Calculated properties

With r2SCAN meta-GGA, we obtain for C-site N impurity at the basal 90° Shockley partial dislocation with Si core in silicon carbide (space group P6_3mc, no. 186) (4H polytype, Burgers vector 1/3⟨1-100⟩, line along ⟨11-20⟩, glide plane (0001), core structure: glide set, with the single-period reconstruction, one defect per 12.3 Å of line) (remark: this method missed its lab check in Si; the clean core has a lower form, which was corrected for) a defect–dislocation interaction energy, attraction counted as positive, Fermi energy 0.51 eV above the valence band edge of 0.26 eV and a defect–dislocation interaction energy, attraction counted as positive, Fermi energy 2.07 eV above the valence band edge of 0.71 eV.
With HSE06 on r2SCAN geometries, we obtain for Mg interstitial at the perfect screw dislocation in silicon (space group Fd-3m, no. 227) (Burgers vector 1/2⟨110⟩, line along ⟨110⟩, core structure: glide set, reconstructed with a double period, one defect per 15.4 Å of line) (remark: the same calculation in r2SCAN missed its lab check; the clean core has a lower form, which was corrected for; an electronic state is unsure) a defect–dislocation interaction energy at EF = Eg/2 above the VBM, attraction counted as positive, charge +1 at the core and +2 in bulk of 1.11 eV, a dislocation binding energy of the defect with charge +2, positive if attractive of 1.04 eV and a dislocation binding energy of the defect with charge +1, positive if attractive of 1.46 eV.